Relaxed structures from a DFT study of these cases:
- N on O's site with added H near the interface of amorphous Al2O3 on amorphous InGaZnO4
- N on O's site near the interface of amorphous Al2O3 on amorphous InGaZnO4

They can include metastable forms and reference structures, such as a clean host or a free molecule. Learned potentials proposed many of the starting structures, and made any amorphous part.

A periodic cell (Al52Ga20In20O158Zn20), relaxed in r2SCAN:
270
Lattice="11 0 0 0 11 0 0 0 25.6374" pbc="T T T"
O 7.531 9.476 0.245
O 0.324 9.869 0.174
Ga 8.24 3.662 0.255
In 2.477 3.837 0.481
O 5.612 7.14 0.568
Zn 6.974 0.311 0.668
Zn 3.549 0.564 0.744
Ga 5.711 5.25 0.937
O 8.906 5.237 1.002
In 10.895 6.085 1.045
In 9.421 9.062 0.965
O 5.851 3.213 1.115
In 3.536 7.475 1.118
O 1.381 7.662 1.088
O 3.818 5.252 1.387
O 8.96 2.545 1.593
Zn 10.874 2.826 1.576
O 0.355 0.916 1.688
O 3.012 2.168 1.742
O 3.374 9.882 1.75
Zn 1.484 9.573 1.797
O 0.827 4.42 2.075
O 6.177 0.572 2.436
O 9.667 7.469 2.379
O 8.889 10.411 2.543
Ga 6.003 2.389 2.711
O 6.3 5.461 2.723
Zn 8.387 5.77 2.84
Ga 10.444 0.197 3.094
O 4.11 7.596 3.139
Zn 4.244 4.749 3.254
Zn 8.941 2.768 3.512
O 0.49 9.634 3.512
Ga 2.854 2.032 3.569
O 1.021 6.649 3.723
In 4.127 9.77 3.723
O 4.58 2.851 3.891
Ga 0.671 4.822 3.946
Ga 10.664 7.898 3.873
O 7.132 3.031 4.031
O 9.74 4.523 4.014
In 7.317 10.681 4.005
In 5.933 6.993 4.174
O 1.64 3.174 4.345
O 10.117 1.388 4.474
Zn 2.74 7.05 4.519
O 5.97 9.137 4.478
O 2.86 0.448 4.569
O 7.979 6.611 4.695
O 3.587 5.375 4.902
Zn 1.564 9.891 5.158
O 3.104 8.737 5.408
O 6.312 0.927 5.457
Ga 5.823 2.702 5.489
O 10.39 8.075 5.646
Zn 0.18 2.838 5.669
O 8.448 10.094 5.668
In 8.572 4.783 5.814
O 0.723 4.964 5.924
O 5.688 6.772 6.262
In 9.817 0.466 6.442
In 2.684 4.275 6.436
In 8.363 8.071 6.394
O 4.205 2.732 6.628
O 6.795 3.893 6.638
Zn 2.621 0.884 6.724
Zn 0.053 6.56 6.739
O 9.579 3.042 6.833
O 0.795 10.652 6.764
In 4.791 8.498 6.864
O 1.476 2.557 7.126
O 9.108 6.227 7.307
O 4.424 10.512 7.305
In 6.596 10.975 7.254
Zn 5.565 5.306 7.493
O 1.393 7.547 7.675
O 6.848 8.919 7.691
O 8.466 0.756 7.965
Ga 0.791 9.236 8.039
O 3.672 5.296 8.088
Ga 4.303 2.195 8.401
In 7.88 2.816 8.402
O 6.046 1.664 8.513
O 10.047 9.083 8.604
In 0.178 3.142 8.706
O 2.971 0.981 8.764
Zn 2.849 7.139 8.789
O 4.377 8.356 9.005
O 6.735 4.825 9.063
Zn 8.6 5.72 9.127
Ga 3.746 10.194 9.126
O 1.909 9.745 9.41
O 9.377 3.948 9.492
O 1.585 4.356 9.679
O 10.64 1.336 9.754
Zn 1.355 0.525 9.974
O 4.211 3.048 10.03
Ga 3.454 4.795 9.972
In 6.721 8.966 9.985
In 8.937 10.944 9.979
O 8.176 7.33 10.134
Ga 9.922 8.126 10.175
O 5.117 10.649 10.364
O 7.847 1.815 10.51
O 6.27 4.971 10.503
O 5.1 5.717 10.504
Zn 6.014 1.374 10.562
O 2.771 6.575 10.68
O 10.48 6.594 10.978
O 10.126 9.568 11.348
In 9.3 2.867 11.485
In 1.061 5.364 11.5
O 2.058 1.256 11.643
Ga 3.381 2.48 11.63
Ga 4.011 7.592 11.678
Zn 8.611 6.377 11.898
O 5.78 8.211 11.875
O 3.254 9.327 11.934
O 0.088 3.579 12.121
O 3.038 4.211 12.095
O 4.919 1.618 12.349
Zn 4.841 10.421 12.335
O 8.389 4.583 12.374
O 10.011 1.204 12.842
Ga 0.847 1.251 13.033
O 8.35 7.914 13.115
Ga 9.865 9.062 13.078
Ga 2.107 9.188 13.308
Zn 4.051 5.095 13.441
O 3.613 6.998 13.382
O 0.546 8.192 13.471
Ga 6.599 8.362 13.576
O 0.707 5.498 13.653
O 7.63 2.336 13.845
Ga 5.81 2.373 13.779
Al 0.091 3.894 13.88
O 5.792 4.232 13.933
O 6.12 10.174 13.869
Al 7.946 4.129 13.988
O 1.425 10.771 13.973
O 1.137 2.555 14.29
O 9.539 9.985 14.607
Al 0.621 6.88 14.676
In 9.216 1.122 14.8
O 9.569 3.729 14.797
O 7.624 5.568 14.983
O 3.058 9.112 14.962
O 5.777 7.537 15.103
Al 3.708 7.427 15.243
O 5.247 1.479 15.318
O 4.135 5.649 15.472
Al 6.112 10.914 15.499
Al 5.892 5.481 15.561
O 10.19 7.171 15.636
O 2.011 6.724 15.686
Al 1.973 10.367 15.687
O 3.088 3.375 15.836
Al 9.846 8.941 16.014
O 7.726 0.302 16.119
Al 1.434 2.473 16.082
Al 2.491 5.026 16.145
Al 8.604 6.486 16.168
O 2.296 0.953 16.294
O 0.726 4.218 16.322
O 8.198 8.274 16.347
O 10.585 1.825 16.415
O 0.49 9.586 16.377
Al 4.57 2.709 16.465
Al 9.906 3.532 16.658
O 5.814 3.987 16.671
O 5.503 9.723 16.65
Al 6.485 8.164 16.809
O 8.12 2.716 17.188
O 8.966 5.049 17.179
O 6.764 6.326 17.232
O 4.011 7.643 17.257
Al 7.318 4.23 17.56
O 2.746 10.085 17.629
Al 7.87 1.066 17.72
Al 4.245 9.281 17.816
O 2.593 5.187 17.899
O 4.291 1.879 17.958
O 1.558 2.495 18.077
Al 0.995 9.504 18.087
Al 2.628 0.983 18.154
Al 2.802 6.858 18.327
O 10.312 3.424 18.507
Al 1.14 4.264 18.523
O 1.4 7.872 18.55
O 6.468 0.452 18.617
Al 10.891 1.721 18.635
O 6.677 8.444 18.617
O 10.215 9.027 18.571
O 9.322 0.716 18.676
O 0.89 0.139 18.814
O 0.097 5.689 18.836
Al 7.184 6.736 19.05
Al 9.448 4.977 19.17
Al 10.693 7.366 19.238
O 7.447 4.659 19.27
O 8.921 6.777 19.253
Al 5.11 1.427 19.483
O 4.551 9.297 19.61
Al 9.481 10.236 19.632
Al 6.378 9.897 19.755
O 3.336 0.789 19.894
O 3.47 6.72 19.959
O 1.847 4.209 20.29
O 5.948 6.33 20.27
O 0.433 1.844 20.444
O 5.973 2.738 20.432
O 7.989 10.095 20.47
Al 0.974 0.142 20.712
Al 6.148 4.566 20.719
Al 4.859 7.702 20.733
O 2.031 9.682 20.805
O 5.584 0.281 20.875
O 9.748 4.666 20.905
Al 2.936 5.416 21.01
O 0.083 7.409 20.972
Al 3.738 10.356 20.963
O 10.427 10.342 21.074
Al 1.292 2.966 21.419
O 6.22 8.702 21.427
O 4.365 4.515 21.589
Al 1.647 8.111 21.728
Al 6.577 1.609 21.797
Al 0.049 5.722 21.774
O 3.626 8.283 21.977
O 1.833 6.243 22.119
Al 7.584 9.574 22.11
O 8.242 2.294 22.197
O 7.175 4.819 22.234
Al 8.848 4.144 22.342
O 1.017 0.388 22.536
O 2.67 2.42 22.468
O 0.433 3.942 22.584
O 3.867 10.901 22.756
Al 4.116 3.336 22.89
Al 10.609 10.184 22.853
O 6.996 0.065 22.999
O 9.052 9.033 22.967
O 5.566 2.333 23.108
O 9.767 5.882 23.057
O 0.769 8.791 23.233
Al 2.476 0.828 23.3
O 5.013 6.428 23.48
Al 6.563 5.746 23.62
Al 4.148 7.905 23.605
Al 9.263 7.41 23.716
Al 5.348 10.818 23.745
Al 8.692 1.665 23.808
O 9.302 3.482 24.144
O 9.989 0.482 24.159
O 7.561 7.138 24.178
O 5.369 9.105 24.216
Al 0.077 3.901 24.271
O 4.015 3.445 24.671
O 2.855 8.03 24.769
O 2.181 0.555 24.978
Al 5.674 2.603 24.991
O 6.645 4.568 24.98
Al 1.06 8.342 24.964
O 7.482 1.935 25.103
O 0.998 5.117 25.127
O 10.27 7.624 25.162
Al 6.543 8.21 25.189
O 5.186 0.777 25.251
O 0.559 2.546 25.305
Al 0.451 0.702 25.466
